Computed values

LC-ωPBE-D3(BJ)/SMD//B3LYP-D4 gives the aqueous cleavage of the Si-O bond of Si(OH)3-OSO2OH (a cluster model of SiO2 in sulfuric acid) by H2PO4⁻ (3 further explicit waters, etchant at 1 mol/L, associative path) (remark: this method missed its lab check; the change with temperature is unreliable) a common logarithm of the transition-state theory (TST) rate per bond per second in 1 molar etchant at 80 °C of 8.7 and a common logarithm of the transition-state theory (TST) rate per bond per second in 1 molar etchant at 160 °C of 9.4. PBE0-D3(BJ)/SMD//B3LYP-D4 predicts that the aqueous cleavage of the Si-Si bond of SiH(SiH3)2-SiH3 (a cluster model of silicon) by OH⁻ (4 further explicit waters, etchant at 1 mol/L, associative path) (remark: this method missed its lab check; the change with temperature is unreliable) has a common logarithm of the transition-state theory (TST) rate per bond per second in 1 molar etchant at 80 °C of 2.1. r2SCAN-D4/SMD//B3LYP-D4 gives neutral Ge–Si bond hydrolysis in Ge(SiH$_{3}$)(OH)$_{2}$–SiH$_{3}$ (SiGe cluster model) in water (no further explicit waters, etchant at 1 mol/L, direct path with no adduct) (remark: this method missed its lab check; the change with temperature is unreliable; ωB97M-V's barriers for Ge and SiGe are far above those from measured etch rates) a per-bond log10 TST rate (rate in s⁻¹) in water alone at T = 80 °C of -13.6 and a per-bond log10 TST rate (rate in s⁻¹) in water alone at T = 160 °C of -9.5. r2SCAN-D4/SMD//B3LYP-D4 predicts that the silicon nitride wet-etch step in which aqueous F⁻ with NH$_{4}$⁺ breaks the Si-N bond of the model cluster Si(NH$_{2}$)F$_{2}$-NHSiH$_{3}$ (3 further explicit waters, etchant at 1 mol/L, its parts already together, associative path) (remark: this method missed its lab check; the change with temperature is unreliable; probably overstates the barrier, as another protonated group would leave first; ωB97M-V's Si-N barriers are far below those from measured etch rates) has a lg(k/s⁻¹) per bond from Eyring theory at 80 °C and c(preassociated etchant) = 1 mol/L of 7.7. ωB97M-V/C-PCM//B3LYP-D4 gives SiGe oxide etching by HF$_{2}$⁻(aq) (cluster Ge(OH)$_{3}$-OSiH$_{3}$, Ge-O bond broken) (4 further explicit waters, etchant at 1 mol/L, associative path) (remark: this method missed its lab check; the change with temperature is unreliable) a common logarithm of the transition-state theory (TST) rate per bond per second in 1 molar etchant at 80 °C of 6.7. LC-ωPBE-D3(BJ)/SMD//B3LYP-D4 predicts that the aqueous cleavage of the Si-O bond of Si(OH)2F-OSi(OH)3 (a cluster model of SiO2) by water (2 further explicit waters, in pure water, associative path) (remark: this method missed its lab check; the change with temperature is unreliable) has a per-bond log10 TST rate (rate in s⁻¹) in water alone at T = 80 °C of 2.4 and a per-bond log10 TST rate (rate in s⁻¹) in water alone at T = 160 °C of 2.4. r2SCAN-D4/SMD//B3LYP-D4 gives the aqueous oxidation of the Si-H bond of Si(OSiH$_{3}$)(SiH$_{3}$)$_{2}$-H (a cluster model of silicon's native oxide) by H$_{2}$O$_{2}$ with HF (3 further explicit waters, etchant at 1 mol/L, its parts already together, multistep oxidation) (remark: this method missed its lab check; the change with temperature is unreliable) a lg(k/s⁻¹) per bond from Eyring theory at 80 °C and c(preassociated etchant) = 1 mol/L of 1.1. LC-ωPBE-D3(BJ)/SMD//B3LYP-D4 gives the wet chemical oxidation of the Ge-Si bond in SiGe (cluster model Ge(SiH$_{3}$)$_{3}$-SiH$_{3}$) by ClO⁻ in water (3 further explicit waters, etchant at 1 mol/L, multistep oxidation) (remark: this method missed its lab check; the change with temperature is unreliable; only the oxidant's O transfer was searched, and its Cl transfer may be much faster; ωB97M-V's barriers for Ge and SiGe are far above those from measured etch rates) a common logarithm of the transition-state theory (TST) rate per bond per second in 1 molar etchant at 80 °C of 0.9. LC-ωPBE-D3(BJ)/SMD//B3LYP-D4 predicts that the reaction of F⁻ with SiF$_{3}$-SiF$_{3}$ in water breaking the Si-Si bond (cluster model of Si) (3 further explicit waters, etchant at 1 mol/L, associative path) (remark: this method missed its lab check; the change with temperature is unreliable) has a common logarithm of the transition-state theory (TST) rate per bond per second in 1 molar etchant at 80 °C of 3.3. LC-ωPBE-D3(BJ)/SMD//B3LYP-D4 gives the oxidative attack of H$_{2}$O$_{2}$ on the In–Sb bond of the InCl$_{2}$(H$_{2}$O)–SbH$_{2}$ cluster model of InSb in water (3 further explicit waters, etchant at 1 mol/L, multistep oxidation) (remark: this method missed its lab check; the change with temperature is unreliable; the metal has fewer neighbors than in many solids, so may react far more easily than its film; the metal may hold too few waters; ωB97M-V's barriers on metals are below measured ones) a common logarithm of the transition-state theory (TST) rate per bond per second in 1 molar etchant at 80 °C of -9.7. ωB97M-V/SMD//B3LYP-D4 gives the aqueous cleavage of the Ga-O bond of Ga(OH)2(H2O)-OZn(OH)(H2O)2 (a cluster model of an oxide of In, Ga, Zn or Sn, such as IGZO or ITO) by acid hydrolysis with H3O⁺ (3 further explicit waters, etchant at 1 mol/L, hydrolysis) (remark: this method missed its lab check; the change with temperature is unreliable; the metal has fewer neighbors than in many solids, so may react far more easily than its film; the metal may hold too few waters; ωB97M-V's barriers on metals are below measured ones; forms with a further bridge, which can be much lower, were left out) a common logarithm of the transition-state theory (TST) rate per bond per second in 1 molar etchant at 80 °C of 2.9 and a common logarithm of the transition-state theory (TST) rate per bond per second in 1 molar etchant at 160 °C of 4.7. LC-ωPBE-D3(BJ)/SMD//B3LYP-D4 gives the aqueous cleavage of the Si-O bond of Si(CH3)(OH)2-OH (a cluster model of a low-k organosilicate) by OH⁻ (3 further explicit waters, etchant at 1 mol/L, associative path) (remark: this method missed its lab check; the change with temperature is unreliable) a common logarithm of the transition-state theory (TST) rate per bond per second in 1 molar etchant at 80 °C of 2.7. PBE0-D3(BJ)/SMD//B3LYP-D4 gives acid hydrolysis of the Si–O bond in Si(OH)$_{3}$-OAl(OH)$_{2}$(H$_{2}$O) (aluminum silicate cluster model) with H$_{3}$O⁺ in aqueous solution (3 further explicit waters, etchant at 1 mol/L, associative path) (remark: this method missed its lab check; the change with temperature is unreliable; the metal has fewer neighbors than in many solids, so may react far more easily than its film; the metal may hold too few waters; forms with a further bridge, which can be much lower, were left out) a common logarithm of the transition-state theory (TST) rate per bond per second in 1 molar etchant at 80 °C of 2.0 and a common logarithm of the transition-state theory (TST) rate per bond per second in 1 molar etchant at 160 °C of 2.6. LC-ωPBE-D3(BJ)/SMD//B3LYP-D4 gives the breaking of the Si-N bond by H$_{2}$PO$_{4}$⁻(aq) in SiN_x modeled as the cluster Si(NHSiH$_{3}$)(OH)$_{2}$-NHSiH$_{3}$ (3 further explicit waters, etchant at 1 mol/L, associative path) (remark: this method missed its lab check; the change with temperature is unreliable; ωB97M-V's Si-N barriers are far below those from measured etch rates) a common logarithm of the transition-state theory (TST) rate per bond per second in 1 molar etchant at 80 °C of 3.2 and a common logarithm of the transition-state theory (TST) rate per bond per second in 1 molar etchant at 160 °C of 2.9. r2SCAN-D4/SMD//B3LYP-D4 gives the aqueous cleavage of the Ge-Ge bond of Ge(GeH3)(OH)2-GeH3 (a cluster model of germanium) by HF (1 further explicit water, etchant at 1 mol/L, direct path with no adduct) (remark: this method missed its lab check; the change with temperature is unreliable; ωB97M-V's barriers for Ge and SiGe are far above those from measured etch rates) a common logarithm of the transition-state theory (TST) rate per bond per second in 1 molar etchant at 80 °C of -13.1. PBE0-D3(BJ)/SMD//B3LYP-D4 gives Si-O scission of Si(CH$_{2}$OH)(OH)$_{2}$-OSiH$_{3}$ by H2O aided by H$_{3}$PO$_{4}$ in water, modelling a low-k film or a silane-derived monolayer (3 further explicit waters, etchant at 1 mol/L, associative path) (remark: this method missed its lab check; the change with temperature is unreliable) a common logarithm of the transition-state theory (TST) rate per bond per second in 1 molar etchant at 80 °C of 1.2 and a common logarithm of the transition-state theory (TST) rate per bond per second in 1 molar etchant at 160 °C of 1.2.